DFT results

Ag3Ni12Mn [P4/mmm] | PET-OMat-S (machine-learned potential) | lowest zone-center optical phonon frequency (negative if imaginary) 70.34 cm⁻¹